Relaxed structures from a DFT study of these cases:
- a regular Ge-Ge bond with added NH near the interface of nitrided GeO2 on Ge(001)
- a regular Ge-Ge bond near the interface of nitrided GeO2 on Ge(001)

They can include metastable forms and reference structures, such as a clean host or a free molecule. Learned potentials proposed many of the starting structures, and made any amorphous part.

A periodic cell (Ge125H5N9O56, charge +2), relaxed in HSE06:
195
Lattice="11.3532 0 0 0 11.3532 0 0.4159 -0.037 28.0251" pbc="T T T"
O 5.639 5.472 0.133
O 10.686 5.727 0.171
O 5.638 0.227 0.295
H 8.085 4.292 0.289
Ge 10.417 3.976 0.447
Ge 6.865 6.636 0.718
Ge 1.277 0.942 0.84
Ge 4.62 10.194 0.766
Ge 10.667 10.698 0.892
Ge 4.473 4.439 0.996
N 8.626 3.956 1.094
Ge 1.842 7.318 1.052
Ge 7.687 2.126 1.197
Ge 5.936 8.566 2.035
Ge 0.073 8.685 2.114
Ge 0.366 2.803 2.168
Ge 2.977 11.258 2.246
Ge 8.894 0.272 2.297
Ge 5.741 2.888 2.403
Ge 8.3 5.505 2.355
Ge 3.054 5.741 2.428
Ge 10.055 7.014 3.455
Ge 7.386 9.998 3.491
Ge 4.371 1.346 3.678
Ge 1.627 4.25 3.696
Ge 4.524 7.264 3.678
Ge 1.594 9.872 3.714
Ge 10.219 1.61 3.781
Ge 7.076 4.224 3.967
Ge 0.145 5.687 5.01
Ge 8.723 8.518 4.96
Ge 5.897 11.312 5.01
Ge 0.223 0.047 5.102
Ge 3.018 2.814 5.12
Ge 3.042 8.537 5.142
Ge 8.698 2.888 5.21
Ge 5.777 5.799 5.225
Ge 7.275 1.378 6.503
Ge 10.117 4.336 6.549
Ge 1.595 7.065 6.477
Ge 7.302 7.196 6.517
Ge 10.125 9.939 6.453
Ge 4.476 9.967 6.517
Ge 1.609 1.426 6.568
Ge 4.381 4.281 6.552
Ge 3.05 0.013 7.94
Ge 5.856 2.842 7.894
Ge 0.165 2.863 7.948
Ge 8.701 5.757 7.931
Ge 0.195 8.52 7.876
Ge 8.698 11.33 7.918
Ge 2.965 5.668 7.972
Ge 5.858 8.55 7.963
Ge 4.446 1.438 9.341
Ge 7.268 4.294 9.29
Ge 10.136 7.144 9.344
Ge 1.629 9.905 9.324
Ge 10.091 1.429 9.364
Ge 1.574 4.25 9.397
Ge 4.423 7.097 9.371
Ge 7.288 9.952 9.369
Ge 5.859 0.025 10.747
Ge 8.649 2.905 10.746
Ge 0.195 11.314 10.72
Ge 3.019 2.818 10.768
Ge 0.17 5.709 10.768
Ge 5.859 5.658 10.761
Ge 3.016 8.511 10.819
Ge 8.704 8.526 10.764
Ge 1.62 1.346 12.15
Ge 7.2 1.499 12.156
Ge 4.443 4.224 12.181
Ge 10.065 4.34 12.171
Ge 1.581 7.071 12.245
Ge 7.294 7.091 12.171
Ge 4.492 9.948 12.198
Ge 10.137 9.915 12.175
Ge 8.68 0.076 13.433
Ge 11.473 2.796 13.415
Ge 3.084 -0.006 13.631
Ge 3.04 5.602 13.599
Ge 5.911 8.499 13.605
Ge 5.768 2.812 13.699
Ge 8.688 5.762 13.684
Ge 11.476 8.464 13.673
Ge 10.054 1.457 14.871
Ge 1.524 4.1 14.854
Ge 7.359 10.04 14.902
Ge 7.282 4.238 14.997
Ge 4.479 7.049 14.987
Ge 1.65 9.892 14.966
Ge 4.375 1.38 15.247
Ge 9.988 7.208 15.281
Ge 11.568 0.07 16.153
Ge 0.34 5.7 16.23
Ge 2.766 8.141 16.315
Ge 8.726 2.862 16.351
Ge 6.023 5.78 16.404
Ge 2.509 2.547 16.517
O 1.67 6.796 16.513
Ge 9.054 9.262 16.503
Ge 5.968 11.273 16.489
O 7.244 6.991 16.909
N 1.235 1.302 17.179
H 9.656 3.712 17.212
N 10.475 10.277 17.169
O 4.969 10.17 17.456
Ge 7.225 1.585 17.773
O 11.542 4.781 17.761
O 5.355 5.234 17.946
O 5.692 2.464 18.034
N 2.936 3.604 18.024
O 3.177 8.232 18.018
N 8.087 9.37 18.107
Ge 7.322 7.763 18.493
Ge 4.681 3.762 18.595
Ge 4.54 9.019 18.701
Ge 1.555 0.628 18.827
Ge 11.101 9.612 18.781
O 1.374 10.237 18.79
Ge 1.532 4.454 18.855
O 11.196 7.879 18.936
O 5.732 7.848 19.154
O 3.202 0.935 19.283
N 8.165 1.104 19.321
O 8.34 6.828 19.515
Ge 8.425 10.605 19.478
O 1.844 5.982 19.636
O 8.545 3.99 19.81
O 10.033 10.208 20.041
O 0.443 0.942 20.122
O 0.887 3.597 20.222
Ge 0.449 6.856 20.221
O 4.134 9.694 20.244
O 4.818 3.76 20.342
Ge 3.903 -0.002 20.581
Ge 8.444 2.417 20.625
Ge 8.831 5.555 20.555
O 7.229 10.054 20.61
O 5.388 0.848 20.844
O 10.521 5.847 20.87
Ge 11.615 2.306 21.168
Ge 5.392 2.502 21.415
O 1.091 7.8 21.536
O 9.916 2.334 21.586
O 7.1 2.643 21.767
O 2.892 0.079 21.988
O 7.911 5.608 22.056
Ge 7.229 9.902 22.333
O 1.227 2.246 22.644
O 8.089 8.395 22.612
O 4.21 2.547 22.732
O 5.549 7.207 22.89
H 5.83 9.974 22.894
Ge 2.791 1.525 22.955
Ge 7.28 6.92 22.992
O 8.281 11.127 23.04
Ge 1.468 7.468 23.179
O 1.575 5.744 23.605
O 3.005 8.166 23.621
O 11.543 8.3 24.035
Ge 4.456 7.406 24.224
O 2.929 0.9 24.582
O 7.421 6.658 24.705
Ge 8.565 11.245 24.742
O 4.104 5.846 24.934
O 9.399 1.405 25.009
Ge 2.489 5.212 25.012
O 2.707 3.507 25.313
O 9.377 9.798 25.326
O 10.196 5.957 25.435
Ge 11.055 9.299 25.353
O 0.431 10.896 25.401
H 7.17 3.881 25.463
O 6.981 11.287 25.542
N 8.148 4.085 25.629
O 5.03 8.41 25.555
Ge 2.047 0.035 25.801
Ge 8.479 5.835 25.771
O 5.124 1.981 26.233
Ge 9.067 2.639 26.189
O 2.659 9.806 26.203
O 1.631 5.963 26.355
Ge 3.491 2.564 26.59
Ge 11.341 6.479 26.615
Ge 6.462 1.003 26.818
O 11.289 8.23 26.767
O 10.601 3.112 26.925
Ge 4.08 9.053 26.87
N 2.321 1.241 27.142
O 8.323 6.683 27.317
N 7.922 1.898 27.411
H 10.442 10.416 27.564
O 3.692 3.676 27.936
O 3.431 7.717 27.887

A periodic cell (Ge125H5N9O56, charge +1, net moment 1 μB), relaxed in HSE06:
195
Lattice="11.3532 0 0 0 11.3532 0 0.4159 -0.037 28.0251" pbc="T T T"
O 5.516 0.143 0.238
O 5.618 5.502 0.164
H 8.113 4.263 0.26
O 0.191 6.377 0.254
Ge 10.479 3.837 0.363
Ge 6.861 6.622 0.806
Ge 4.535 10.101 0.768
Ge 1.253 0.909 0.867
Ge 10.645 10.674 0.942
Ge 4.407 4.487 1.004
N 8.639 3.909 1.067
Ge 1.548 7.233 1.09
Ge 7.64 2.125 1.182
Ge 5.891 8.54 2.087
Ge 8.85 0.272 2.298
Ge 0.323 2.724 2.254
Ge 0.102 8.756 2.28
Ge 2.956 11.228 2.275
Ge 5.696 2.908 2.395
Ge 8.336 5.437 2.358
Ge 2.955 5.779 2.424
Ge 10.047 7.03 3.487
Ge 7.357 9.988 3.506
Ge 4.352 1.342 3.68
Ge 1.615 4.22 3.709
Ge 4.462 7.222 3.695
Ge 10.173 1.554 3.839
Ge 1.569 9.937 3.826
Ge 7.067 4.203 3.97
Ge 0.131 5.669 5.021
Ge 8.684 8.498 4.983
Ge 5.876 11.309 5.021
Ge 3 2.799 5.14
Ge 0.193 0.057 5.199
Ge 8.669 2.869 5.239
Ge 5.762 5.788 5.224
Ge 3.023 8.533 5.174
Ge 7.25 1.362 6.528
Ge 1.574 7.05 6.494
Ge 7.269 7.184 6.537
Ge 10.096 9.909 6.487
Ge 4.459 9.961 6.536
Ge 1.588 1.448 6.617
Ge 4.375 4.266 6.558
Ge 10.097 4.331 6.561
Ge 5.837 2.831 7.913
Ge 8.682 5.752 7.943
Ge 0.176 8.497 7.899
Ge 8.678 11.315 7.94
Ge 3.032 0.007 7.959
Ge 0.144 2.878 7.981
Ge 2.957 5.658 7.978
Ge 5.838 8.546 7.983
Ge 7.253 4.285 9.3
Ge 1.612 9.893 9.335
Ge 4.429 1.43 9.359
Ge 10.075 1.422 9.376
Ge 1.563 4.256 9.418
Ge 4.406 7.089 9.382
Ge 10.118 7.128 9.364
Ge 7.27 9.943 9.389
Ge 0.182 11.307 10.728
Ge 5.844 0.019 10.763
Ge 3.005 2.815 10.781
Ge 8.635 2.899 10.755
Ge 0.162 5.709 10.79
Ge 5.848 5.653 10.769
Ge 3.001 8.503 10.829
Ge 8.691 8.518 10.778
Ge 1.608 1.338 12.157
Ge 7.188 1.495 12.163
Ge 4.431 4.223 12.188
Ge 10.054 4.333 12.177
Ge 7.282 7.084 12.18
Ge 4.477 9.94 12.205
Ge 10.126 9.911 12.181
Ge 1.573 7.069 12.261
Ge 8.671 0.075 13.437
Ge 11.464 2.792 13.416
Ge 3.072 -0.014 13.637
Ge 3.04 5.605 13.614
Ge 5.901 8.495 13.61
Ge 5.757 2.809 13.701
Ge 8.679 5.756 13.688
Ge 11.467 8.464 13.679
Ge 10.046 1.458 14.872
Ge 1.52 4.094 14.851
Ge 7.351 10.034 14.9
Ge 7.27 4.235 14.998
Ge 4.48 7.054 15.006
Ge 1.637 9.888 14.972
Ge 4.369 1.374 15.243
Ge 9.985 7.202 15.28
Ge 11.558 0.072 16.152
Ge 0.338 5.694 16.224
Ge 2.755 8.141 16.323
Ge 8.718 2.864 16.35
Ge 6.028 5.779 16.413
Ge 2.503 2.536 16.507
O 1.677 6.779 16.517
Ge 9.048 9.25 16.491
Ge 5.967 11.274 16.484
O 7.28 6.948 16.941
N 1.226 1.301 17.182
H 9.643 3.715 17.213
N 10.454 10.289 17.163
O 4.959 10.183 17.457
Ge 7.221 1.587 17.772
O 11.531 4.769 17.753
O 5.342 5.228 17.944
O 5.684 2.457 18.042
N 2.93 3.589 18.012
O 3.151 8.261 18.027
N 8.088 9.356 18.094
Ge 7.323 7.757 18.509
Ge 4.669 3.756 18.59
Ge 4.532 9.03 18.699
Ge 1.545 0.63 18.831
Ge 1.528 4.441 18.837
Ge 11.082 9.619 18.769
O 1.355 10.242 18.792
O 11.193 7.883 18.887
O 5.71 7.835 19.116
O 3.192 0.933 19.294
N 8.163 1.113 19.321
Ge 8.409 10.607 19.457
O 1.872 5.977 19.579
O 8.303 6.853 19.594
O 8.567 4.013 19.824
O 10.012 10.203 20.035
O 0.433 0.944 20.128
O 0.894 3.593 20.213
Ge 0.494 6.877 20.163
O 4.138 9.701 20.247
O 4.797 3.765 20.335
O 7.165 10.039 20.527
Ge 3.899 0.004 20.594
Ge 8.444 2.432 20.625
Ge 8.877 5.57 20.581
O 10.577 5.866 20.825
O 5.381 0.861 20.857
Ge 11.616 2.312 21.171
Ge 5.383 2.52 21.416
O 1.173 7.844 21.437
O 9.916 2.341 21.587
O 7.091 2.683 21.749
O 2.894 0.083 22.004
O 8.069 5.62 22.142
Ge 7.162 9.875 22.251
O 8.166 8.459 22.52
O 1.23 2.254 22.642
O 4.197 2.575 22.724
H 5.758 9.847 22.799
O 8.097 11.203 22.932
Ge 2.792 1.535 22.966
Ge 7.511 6.965 23.087
O 5.778 7.207 23.053
Ge 1.548 7.439 23.074
O 1.626 5.676 23.34
O 3.119 8.075 23.508
O 11.597 8.281 23.905
Ge 4.512 7.298 24.232
O 2.964 0.952 24.599
O 4.193 5.629 24.64
Ge 8.453 11.297 24.624
Ge 2.522 5.164 24.781
O 7.941 6.841 24.758
O 9.201 1.497 24.871
Ge 11.072 9.409 25.119
O 9.392 9.888 25.086
O 0.476 10.988 25.187
O 2.571 3.512 25.334
O 6.912 11.245 25.504
O 4.935 8.184 25.688
Ge 2.055 0.05 25.783
H 7.216 4.043 25.751
N 8.217 4.165 25.852
O 10.448 5.773 25.885
O 1.862 6.338 25.894
Ge 8.702 5.885 25.962
O 2.674 9.809 26.094
O 5.072 1.987 26.215
Ge 9.008 2.574 26.224
Ge 3.44 2.575 26.583
Ge 11.691 6.749 26.597
O 11.301 8.449 26.576
Ge 6.371 0.948 26.793
Ge 3.927 8.917 26.926
O 10.556 2.674 27.032
N 2.298 1.229 27.157
N 7.822 1.836 27.4
O 8.358 6.771 27.444
H 10.466 10.346 27.602
O 3.671 3.71 27.9
O 3.153 7.681 27.909

A periodic cell (Ge125H5N9O56), relaxed in HSE06:
195
Lattice="11.3532 0 0 0 11.3532 0 0.4159 -0.037 28.0251" pbc="T T T"
O 5.45 0.116 0.157
O 5.602 5.539 0.207
O 0.264 6.331 0.205
H 10.212 5.562 0.776
Ge 6.821 6.702 0.812
Ge 4.482 10.115 0.782
Ge 1.223 0.902 0.872
Ge 9.712 3.262 0.853
Ge 4.461 4.435 1.008
N 9.372 5.021 0.992
Ge 10.656 10.6 0.978
Ge 7.698 1.89 1.134
Ge 1.585 7.172 1.088
Ge 5.812 8.55 2.093
Ge 0.235 2.654 2.237
Ge 8.782 0.066 2.325
Ge 5.835 2.876 2.333
Ge 0.178 8.73 2.31
Ge 2.95 11.283 2.276
Ge 2.962 5.696 2.425
Ge 8.452 5.785 2.369
Ge 4.386 1.399 3.648
Ge 10.046 7.203 3.632
Ge 7.3 9.901 3.578
Ge 1.519 4.2 3.677
Ge 4.441 7.181 3.693
Ge 10.152 1.421 3.821
Ge 7.22 4.26 3.815
Ge 1.619 9.947 3.836
Ge 0.104 5.693 5.031
Ge 5.855 11.323 5.02
Ge 2.972 2.816 5.1
Ge 5.825 5.744 5.148
Ge 8.666 8.558 5.119
Ge 0.19 0.013 5.218
Ge 8.7 2.853 5.168
Ge 3.037 8.514 5.181
Ge 7.253 1.389 6.496
Ge 4.388 4.274 6.503
Ge 10.092 4.308 6.545
Ge 1.569 7.052 6.498
Ge 4.462 9.956 6.538
Ge 1.592 1.44 6.595
Ge 7.258 7.145 6.554
Ge 10.094 9.943 6.567
Ge 5.825 2.833 7.887
Ge 8.677 5.718 7.946
Ge 0.169 8.486 7.921
Ge 3.024 -0.001 7.951
Ge 8.669 0.015 7.96
Ge 0.153 2.875 7.967
Ge 2.979 5.663 7.954
Ge 5.84 8.536 7.983
Ge 4.427 1.425 9.342
Ge 7.237 4.272 9.3
Ge 1.606 9.893 9.339
Ge 10.078 1.447 9.39
Ge 1.578 4.257 9.395
Ge 4.402 7.094 9.383
Ge 10.11 7.107 9.365
Ge 7.272 9.948 9.38
Ge 0.176 11.311 10.729
Ge 5.839 0.017 10.755
Ge 3.006 2.812 10.769
Ge 8.626 2.907 10.764
Ge 0.168 5.699 10.781
Ge 5.843 5.653 10.766
Ge 2.995 8.505 10.831
Ge 8.689 8.517 10.77
Ge 1.607 1.342 12.153
Ge 7.183 1.49 12.162
Ge 4.429 4.218 12.182
Ge 10.052 4.338 12.177
Ge 7.277 7.087 12.174
Ge 4.473 9.943 12.203
Ge 10.122 9.909 12.178
Ge 1.566 7.067 12.255
Ge 8.665 0.07 13.435
Ge 11.458 2.791 13.415
Ge 3.069 -0.011 13.635
Ge 3.032 5.599 13.602
Ge 5.895 8.496 13.606
Ge 5.754 2.808 13.701
Ge 8.677 5.764 13.685
Ge 11.463 8.463 13.677
Ge 1.516 4.094 14.849
Ge 10.04 1.455 14.868
Ge 7.345 10.032 14.9
Ge 7.269 4.238 14.995
Ge 4.468 7.048 14.992
Ge 1.636 9.889 14.972
Ge 4.365 1.374 15.245
Ge 9.98 7.205 15.279
Ge 11.553 0.072 16.149
Ge 0.334 5.697 16.218
Ge 8.715 2.864 16.348
Ge 2.754 8.139 16.32
Ge 6.016 5.782 16.403
Ge 2.499 2.537 16.507
O 1.666 6.787 16.526
Ge 9.041 9.252 16.492
Ge 5.964 11.274 16.485
O 7.244 6.981 16.917
N 1.218 1.304 17.181
H 9.643 3.711 17.212
N 10.451 10.287 17.161
O 4.965 10.177 17.461
O 11.527 4.768 17.744
Ge 7.218 1.589 17.77
O 5.336 5.235 17.939
O 5.684 2.468 18.033
N 2.927 3.594 18.01
O 3.164 8.248 18.023
N 8.081 9.362 18.095
Ge 7.318 7.76 18.5
Ge 4.666 3.763 18.587
Ge 4.535 9.025 18.704
Ge 1.541 0.627 18.827
Ge 1.519 4.443 18.834
Ge 11.079 9.615 18.767
O 1.353 10.238 18.78
O 11.191 7.88 18.89
O 5.717 7.839 19.138
O 3.191 0.927 19.275
N 8.16 1.115 19.317
O 8.33 6.822 19.521
Ge 8.405 10.609 19.461
O 1.859 5.975 19.585
O 8.561 4.007 19.822
O 10.011 10.204 20.03
O 0.436 0.934 20.13
O 0.874 3.582 20.193
Ge 0.482 6.877 20.175
O 4.129 9.703 20.245
O 4.796 3.769 20.331
O 7.168 10.051 20.541
Ge 3.895 0.007 20.586
Ge 8.437 2.43 20.627
Ge 8.862 5.571 20.573
O 5.375 0.868 20.841
O 10.562 5.865 20.829
Ge 11.609 2.307 21.167
Ge 5.375 2.521 21.415
O 1.161 7.848 21.441
O 9.911 2.334 21.582
O 7.083 2.679 21.75
O 2.881 0.09 21.987
O 8.018 5.631 22.105
Ge 7.21 9.89 22.271
O 8.183 8.447 22.493
O 1.226 2.261 22.633
O 4.186 2.572 22.717
H 5.815 9.888 22.844
O 8.182 11.211 22.91
Ge 2.782 1.531 22.968
Ge 7.508 6.972 23.095
O 5.775 7.237 23.053
Ge 1.537 7.441 23.083
O 1.636 5.669 23.296
O 3.11 8.083 23.498
O 11.582 8.296 23.894
Ge 4.505 7.312 24.231
Ge 8.475 -0.008 24.621
O 2.943 0.932 24.587
O 4.186 5.636 24.622
O 7.958 6.844 24.744
Ge 2.516 5.158 24.753
O 9.209 1.55 24.886
Ge 11.058 9.408 25.129
O 9.386 9.917 25.1
O 0.468 10.984 25.192
O 2.567 3.512 25.317
O 6.878 11.257 25.394
H 7.131 4.098 25.627
O 4.923 8.192 25.688
Ge 2.045 0.042 25.792
N 8.124 4.202 25.796
O 1.825 6.362 25.81
O 10.378 5.814 25.909
Ge 8.632 5.906 26.035
O 2.67 9.804 26.092
O 5.034 1.972 26.155
Ge 8.927 2.642 26.236
Ge 3.424 2.575 26.583
Ge 11.674 6.732 26.574
O 11.31 8.441 26.575
Ge 6.327 0.917 26.721
Ge 3.913 8.906 26.938
O 10.412 2.884 27.129
N 2.279 1.228 27.157
N 7.786 1.749 27.345
O 8.177 6.951 27.374
H 10.492 10.262 27.635
O 3.702 3.705 27.889
O 3.142 7.64 27.876
